At the ωB97M-V//r2SCAN+rVV10 level, SiH4/α-cristobalite SiO2(101) with 4.9 OCH3 nm⁻² (0.61 intact molecules per nm²) (remark: not checked against measurements) shows an adsorption energy (negative if bound) of -0.30 eV.